Calculated properties

Crystal & Symmetry & Case & Method & Remark & ΔE_sub [eV] \\
\hline
pyrite-type GeN₂ & Pa-3 & carbon incorporated on the nitrogen sublattice, 1 in every 16 substituted & LDA & doubtful: it includes the strain energy of another functional's geometry & 2.2 \\
Ca1 Sb2 & Fddd & bismuth incorporated on the antimony sublattice (next to 4 Ca and 8 Sb), 1 in every 16 substituted & OFR2 & doubtful: it includes the strain energy of another functional's geometry & 0.1 \\
La5 Sn1 Te4 & I4/m & lutetium incorporated on the lanthanum sublattice (next to 1 Sn and 5 Te), 1 in every 15 substituted & PBEsol & - & 0.9 \\
rock-salt CdS & Fm-3m & Ca substituting for Cd, 1 in 16 & optPBE-vdW & - & -3.5 \\
Ag1 Ca2 Si3 & Fmmm & tin incorporated on the silicon sublattice (site 2 of 2), 1 in every 12 substituted & r2SCAN & - & 0.5 \\
In1 Mg7 & Fm-3m & lead incorporated on the indium sublattice, 1 in every 8 substituted & BEEF-vdW & doubtful & 0.2 \\
Lu4Zr3O12 & P-1 & Hf substituting for Zr (site 2 of 2), 1 in 6 & HSE06 & doubtful: it includes the strain energy of another functional's geometry & -0.1 \\
Ag2 Cu1 & P-3m1 & cadmium incorporated on the silver sublattice (site 1 of 3), 1 in every 24 substituted & vdW-DF-cx & doubtful: it includes the strain energy of another functional's geometry & -0.2 \\
B3 Nb2 & C2/c & aluminum incorporated on the boron sublattice (site 1 of 3), 1 in every 30 substituted & HSE06 & - & 3.6 \\
tetragonal zircon BiVO₄ & - & magnesium incorporated on the bismuth sublattice, 1 in every 6 substituted & HSE06 & doubtful: it includes the strain energy of another functional's geometry & -0.1 \\
Au3Ag7In2 & P3m1 & Pb substituting for Ag (site 1 of 7), 1 in 28 & r2SCAN & doubtful: the cells may differ in a second way, such as a distortion that only some of them made, so their differences needn't come from the stated change & 0.3 \\
Ge1 Si4 & I4₁/a & arsenic incorporated on the germanium sublattice, 1 in every 8 substituted & PET-MAD-S 1.6 (machine-learned potential) & - & 0.1 \\
Re3 S4 Sn1 Te4 & R3m & selenium incorporated on the sulfur sublattice (next to 3 Re), 1 in every 16 substituted & r2SCAN & - & 0.4 \\
Al6 Co1 Cu2 Ni3 & Amm2 & gallium incorporated on the aluminum sublattice (next to 6 Al, 2 Cu and 6 Ni), 1 in every 12 substituted & SOGGA & - & 0.4 \\
Ru1 Sc6 Te2 & P31m & iodine incorporated on the tellurium sublattice, 1 in every 6 substituted & optPBE-vdW & doubtful: it includes the strain energy of another functional's geometry & 1.0 \\
Hg2 Mg1 S4 Zn1 & R3m & gold incorporated on the zinc sublattice, 1 in every 4 substituted & LDA & doubtful: it includes the strain energy of another functional's geometry & 2.5 \\